Within DFT (r2SCAN), a (1 0 0)-oriented MoUC2 surface in No. 62 (11.2-Å-thick slab) is found to have a work function of 3.75 eV.
Ni substituting for Co (site 2 of 3) in NbCo5Al4 in P4/mmm (1 in 20) was studied in MS1, where its DOS near E_F (about ±0.4 eV) equals 0.358 states/eV per atom.
Within hybrid DFT (HSE06), a (11-20)-oriented delta-Al3Pd2 surface (4.2-Å-thick slab) is found to have a calculated band gap of 0.00 eV.
Within DFT (LDA), the neutral Cl vacancy in ordered Ba2AsCl0.5I0.5 in No. 10 (32 atoms per supercell) (remark: doubtful: a missing or small moment may come from starting with too little spin, or none) is found to have a total magnetic moment per cell of 0.000 μ_B and a largest atomic spin magnetic moment of 0.000 μ_B.
Within DFT (PBEsol), Mn3Co7 in P4/mmm (remark: not the ground state; doubtful) is found to have a transverse elastic wave velocity in the polycrystal of 3.975 km/s and a Debye temperature from elastic wave velocities of 606.8 K.
FeLaBaO4 in No. 107 was studied in DFT (r2SCAN), where its cell parameter a equals 3.910 angstrom, its c equals 13.50 angstrom, its mass per unit volume equals 6.374 g/cm³, its mean nearest-neighbour distance equals 2.137 angstrom and its minimum interatomic distance equals 1.956 angstrom.
a (1 1 0)-oriented GeSiC surface in No. 109 (3.6-Å-thick slab) was studied in PET-MAD-S 1.6 (machine-learned potential), where its surface energy equals 1.32 J/m2.
Within DFT (r2SCAN), Sn substituting for In (3-fold site) in IrIn3 in Cmcm (1 in 18) is found to have a cell parameter a of 4.014 angstrom, a cell parameter along the b axis of 9.566 angstrom, a c of 8.724 angstrom, an average nearest-neighbor distance at the 3-coordinate dopant site of 2.761 angstrom and a relative variation of the volume per atom of 0.120 %.
CoGdBC in No. 9 was studied in DFT (r2SCAN) (remark: doubtful), where its DOS near E_F (about ±0.4 eV) equals 0.415 states/eV per atom, its degree of spin polarisation around E_F equals 39.45 %, its largest atomic spin magnetic moment equals 7.050 μ_B and its excess enthalpy over a mechanical mixture of Cc GdCoC2 and Cc GdCoB2 equals -25.93 meV per atom.
Within hybrid DFT (HSE06), a Cu dopant on a Ga site in zinc-blende GaSb in No. 216 (1-in-16 replacement) is found to have a calculated largest energy gap near the Fermi level of 0.643 eV and a calculated ε(lowest unoccupied) − ε(highest occupied) of 0.000 eV. Measurements on undoped GaSb (zincblende, F-43m) find a band gap of 0.73 eV (300 K).
Within DFT (r2SCAN), a Zn dopant on an In site in BiIn2Pd8 in No. 65 (1-in-6 replacement) is found to have a cell parameter a of 5.682 angstrom, a cell parameter along the b axis of 5.677 angstrom, a c of 11.62 angstrom, an average nearest-neighbor distance at the 12-coordinate dopant site of 2.784 angstrom and a relative variation of the volume per atom of -0.978 %.
Zr substituting for Y in YAu4Zn3 in R-3m (1 in 4) was studied in DFT (PBEsol), where its DOS near E_F (about ±0.4 eV) equals 0.374 states/eV per atom.
a (1 1 0)-oriented SnTiS3Se surface in No. 44 (5.0-Å-thick slab) was studied in optB88-vdW (remark: doubtful: it includes the strain energy of another functional's geometry), where its surface energy equals 0.43 J/m2.
Within DFT (r2SCAN), a (100) film of W2RuNi (about 8 Å thick ({110} on the underlying tetragonal axes), with Co for the outermost Ni) is found to have a work function of 4.68 eV.
Within r²SCAN0, Sn4TiS2Se8 in No. 156 is found to have a calculated largest energy gap near the Fermi level of 1.640 eV and a calculated ε(lowest unoccupied) − ε(highest occupied) of 1.640 eV.
Within DFT (PBEsol), In6Ga12As3Bi2Sb13 in P31m (middle pair) is found to have a calculated ε(lowest unoccupied) − ε(highest occupied) of 0.000 eV.
Within DFT (r2SCAN), the neutral La vacancy in BiAgLa2 in No. 123 (32-atom cell, μ_i = μ_i(pure element)) is found to have an E_form of 1.44 eV.
Y6GeP2Se3 in No. 2 was studied in r²SCAN+rVV10, where its DOS near E_F (about ±0.4 eV) equals 0.271 states/eV per atom.
Sr2Ca4La in P3m1 was studied in WC, where its DOS near E_F (about ±0.2 eV) equals 1.382 states/eV per atom.
Within r²SCAN+SOC, ScLaC in No. 59 (remark: doubtful: it includes the strain energy of another functional's geometry) is found to have a formation energy from the elements of -0.45 eV per atom.
GaV5Ge2 in No. 15 was studied in HISS, where its DOS near E_F (about ±0.4 eV) equals 0.503 states/eV per atom.
Within DFT (LDA), the neutral Sn vacancy (site 1 of 2) in HgSn2Pb3Te6 in No. 6 (24-atom cell, μ_i = μ_i(pure element)) is found to have an E_form of 1.02 eV.
A sheet of ordered WS1.5Te0.5 in No. 12 (3-layer-thick film) was studied in r²SCAN+D3(BJ) (remark: doubtful), where its electron affinity χ equals 4.49 eV.
Neutral In on the Se site (3-fold site) in InYSe2 in No. 160 (28 atoms per supercell) was studied in DD-r²SCANH, where its calculated ε(lowest unoccupied) − ε(highest occupied) equals 0.000 eV.
a (10-10)-oriented AlZr6As2 surface in No. 189 (12.7-Å-thick slab) was studied in hybrid DFT (HSE06) (remark: doubtful: it includes the strain energy of another functional's geometry), where its surface energy equals 1.79 J/m2.
An Ag dopant on a Fe site in Al2Pt2FeMnTi2 in No. 115 (1-in-4 replacement) was studied in DFT (PBEsol) (remark: doubtful), where its cell parameter a equals 4.261 angstrom, its c equals 6.034 angstrom, its average nearest-neighbor distance at the 8-coordinate dopant site equals 2.674 angstrom and its relative variation of the volume per atom equals 1.854 %.
Within MS-PBEl, a (010) film of AgPd5Ca6 (approximately 15 Å thick, {110} in cubic notation, with strontium replacing the outermost calcium) is found to have a DOS near E_F (about ±0.2 eV) of 0.310 states/eV per atom.
Within SG4, a (1 1 0)-oriented AlCoIrTi surface in No. 99 (8.5-Å-thick slab) (remark: doubtful: it includes the strain energy of another functional's geometry) is found to have a surface energy of 1.98 J/m2.
a (1 1 0)-oriented Mo4W4Nb3 surface in No. 12 (8.9-Å-thick slab) was studied in PET-OMat-S (machine-learned potential), where its surface energy equals 2.93 J/m2.
Within r²SCAN+SOC, a P dopant on a Te site in Y4C2Te in No. 11 (1-in-4 replacement) is found to have a DOS near E_F (about ±0.4 eV) of 0.464 states/eV per atom.
Within r²SCAN+SOC, Ta substituting for Zr (site 1 of 2) in Zr2WTi2C5 in R3m (1 in 8) (remark: doubtful: it includes the strain energy of another functional's geometry) is found to have a ΔE_sub of 0.05 eV.
Within DFT (r2SCAN), the (100) surface of HfNiGe2 in P4/nmm (9.5 Å film) is found to have a work function of 4.42 eV.